Simulation summary

When the (0001) face of Ag8Cu (P-31m) (film 20.8 angstroms in thickness) is calculated with r2SCAN meta-GGA, the surface energy per unit area is 0.9 J/m2. When K2MnH6 (Fm-3m) is calculated with r²SCAN+rVV10, the computed band gap is 3.5 eV. We ran GGA-PBEsol on CaLaAgTe3 (P21/m) and found that its lowest Γ-point phonon frequency excluding acoustic modes (imaginary reported as negative) is 35.75 cm-1. We ran HSE06 hybrid DFT on AlMgZnSbO6 (R3) and found that its harmonic mean of the directional hole effective masses is 2.058 m_0 and its alloy formation enthalpy from the R3 parent compounds AlZn2SbO6 and AlMg2SbO6 is 2.268 meV atom⁻¹. When Pb_Ag (next to 5 Ag and 7 Al) in Ag4Al5 (C2/m) (1 out of 12) is calculated with r2SCAN meta-GGA, the lattice parameter a is 9.040 Å, the b lattice parameter is 3.058 Å, the c-axis lattice parameter is 11.94 Å, the average distance from the impurity site to the 12 nearest atoms is 3.050 Å and the volume change per atom is 3.874 %. We ran PBE0 on Re_Ta (site 2 of 2) in tritantalum pentanitride (Cmcm) (1 out of 18) and found that its computed E_LUMO − E_HOMO is 1.818 eV, its total spin moment per cell is 2 μB and its maximum local spin moment is 0.981 μB. We ran DFT-LDA on the (100) face of RbAgHgTe2 (C2/m) (film 6.9 angstroms in thickness) and found that its ionization energy is 4.1 eV. When the (10-10) face of dimagnesium silicide (P-62m) (film 18.2 angstroms in thickness) is calculated with r2SCAN meta-GGA, the near-Fermi-level density of states (DOS, window half-width ≈ 0.2 eV) is 0.179 states/eV per atom. When Cr2Co3Ir3 (Fmmm) is calculated with r²SCAN+rVV10 (remark: doubtful), the atomic volume is 13 Å³ per atom. When ordered Sr3Ga4.5Al6.5Zn (P1) (small pair separation) is calculated with PET-OMAD-S (machine-learned potential), the pair interaction energy (negative = attractive) is -0.110 eV. We ran r2SCAN meta-GGA on Pt4Ni3PdGe4 (I-42m) and found that its ΔHf is -0.4 eV atom⁻¹. When Fe4Pt5Ni (P4/mmm) is calculated with HISS (remark: doubtful: the cells may be in different spin or electronic states, so their differences needn't come from the stated change), the maximum local spin moment is 3.437 μB. When MnFe3Al4 (P4/mmm) is calculated with PBEsol+DMFT, the highest long-lived on-site d-electron moment in the paramagnetic (PM) phase is 2.441 μB and the instantaneous d-shell moment (maximum over sites) is 2.865 μB. When In2Ga3P4As (Imm2) is calculated with DD-RSH-CAM, the computed band gap is 1.7 eV. When TiPd (P4/mmm) is calculated with PBEsol+DMFT, the highest long-lived on-site d-electron moment in the paramagnetic (PM) phase is 0.333 μB, the instantaneous d-shell moment (maximum over sites) is 1.682 μB and the quasiparticle mass enhancement 1/Z is 1.313. We ran r2SCAN meta-GGA on AgTlSn2Cl6 (P1) and found that its computed largest spacing between adjacent energy levels near the Fermi level is 2.897 eV and its computed E_LUMO − E_HOMO is 2.897 eV. When Cu_Ni in Ru5Ni (R32) (1 out of 4) is calculated with HSE06 hybrid DFT, the near-Fermi-level density of states (DOS, window half-width ≈ 0.4 eV) is 0.701 states/eV per atom. When the (10-10) face of SrRuGe3 (P63/mmc) (film 10.6 angstroms in thickness) is calculated with HISS, the near-Fermi-level density of states (DOS, window half-width ≈ 0.2 eV) is 0.441 states/eV per atom. We ran HSE06 hybrid DFT on Cl_C (site 4 of 7) in Hf3Ta3NbC7 (P1) (1 out of 14) and found that its near-Fermi-level density of states (DOS, window half-width ≈ 0.4 eV) is 0.237 states/eV per atom. When neutral Te_Se (site 2 of 3) in Cd6Se5Te (Pmm2) (24-atom simulation cell) is calculated with DSH, the computed largest spacing between adjacent energy levels near the Fermi level is 1.646 eV and the computed E_LUMO − E_HOMO is 1.646 eV. When Bi_Sn (site 2 of 2) in Zr2Sn3S10 (P-3m1) (1 out of 9) is calculated with optB88-vdW, the computed largest spacing between adjacent energy levels near the Fermi level is 0.528 eV and the computed E_LUMO − E_HOMO is 0.000 eV. We ran r²SCAN+rVV10 on CdHgGeTe4 (C2) (remark: doubtful: it includes the strain energy of another functional's geometry) and found that its alloy formation enthalpy from the I-42m parent compounds Hg2GeTe4 and Cd2GeTe4 is 1.208 meV atom⁻¹. When a thin (101)-oriented layer of Pt4AgCu5 (~8 Å thick ({501} of the parent tetragonal lattice)) is calculated with GGA-PBEsol, the lattice parameter a is 2.744 Å, the b lattice parameter is 18.00 Å, the mean nearest-neighbour (NN) spacing is 2.523 Å and the z_max − z_min of the atomic positions is 7.736 Å. We ran HSE06 hybrid DFT on the (100) face of NaAg2AsO4 (I-42m) (film 7.4 angstroms in thickness) and found that its computed band gap is 1.9 eV. When the (100) face of La5CoAu2 (Pbam) (film 4.5 angstroms in thickness) is calculated with HSE06 hybrid DFT (remark: doubtful: it includes the strain energy of another functional's geometry), the surface energy per unit area is 0.7 J/m2. We ran MACE-MPA-0 (machine-learned potential) on neutral V_Ge (site 4 of 5) in ordered Ge1.25Si1.75C (P1) (32-atom supercell, referenced to the pure elements) (remark: doubtful: a label or description may not fit the structure that was computed) and found that its ΔEf is -0.3 eV. When an ultrathin sheet of Sn3S5Se (P31m) (1L nanosheet) is calculated with HISS, the computed band gap is 2.6 eV. When Sb_Ta in Ta4N5 (I4/m) (25% Sb substitution) is calculated with optB86b-vdW, the near-Fermi-level density of states (DOS, window half-width ≈ 0.4 eV) is 0.257 states/eV per atom. We ran GAM on Nb2Mn3Rh (P63/mmc) and found that its near-Fermi-level density of states (DOS, window half-width ≈ 0.4 eV) is 1.161 states/eV per atom. When neutral V_Ag (14-fold site) in Sc5Ag4Al (P4/mmm) (40-atom supercell, referenced to the pure elements) is calculated with PET-MAD-S 1.6 (machine-learned potential), the ΔEf is 1.5 eV. When the (110) surface of ZrNb3C2N2 (P4/mmm) (8.9 Å film) is calculated with GGA-PBEsol, the surface energy per unit area is 1.6 J/m2. We ran GGA-PBEsol on Zr5RuCo4 (P4/mmm) and found that its lowest Γ-point phonon frequency excluding acoustic modes (imaginary reported as negative) is 44.07 cm-1.